DFT results

1. NC|Si2Ge2|H at −1% strain with 15×10¹² electrons per cm²: our DFT code (LDA, rigid bands) gate bias voltage -2.08 V, capacitance-equivalent SiO₂ thickness 1.77 nm
2. H|Si2|CH3 at +2% strain with 12×10¹² holes per cm²: Quantum ESPRESSO (PBE, charged gate) gate bias voltage -1.33 V, capacitance-equivalent SiO₂ thickness 1.72 nm
3. 2% tensile-strained CN/Si2/Br at an electron sheet density of 25×10¹² cm⁻²: r2SCAN gate bias voltage -1.32 V, capacitance-equivalent SiO₂ thickness 1.71 nm